Calculations on Ti2N2O [Cmc21] with DFT-r2SCAN (remark: doubtful) yield a reciprocal of the direction-averaged inverse hole effective mass of 2.046 m_e. Calculations on rhombohedral Al5AsSb4 [R3m] with SG4 yield a reciprocal of the direction-averaged inverse hole effective mass of 0.183 m_e. With r²SCAN+D3(BJ), we obtain for CuSbS4 [C2/c] a reciprocal of the direction-averaged inverse hole effective mass of 2.415 m_e and a highest Γ-point phonon frequency of the simulation cell of 422.6 cm^-1. With DFT-r2SCAN, we obtain for rhombohedral Al4BP5 [R3m] a reciprocal of the direction-averaged inverse hole effective mass of 0.352 m_e.